Computed values

- Ti₃SiGe₂ [P6₃/mmc, No. 194], Ta_{Ti} defect (next to 6 Ge), 1 in 18: GGA-PBEsol substitution energy 0.89 eV
- ScSrSb [I4/mmm, No. 139]: r²SCAN+SOC mean density of states in a window of roughly ±0.4 eV centred on E_F 1.013 states/eV per atom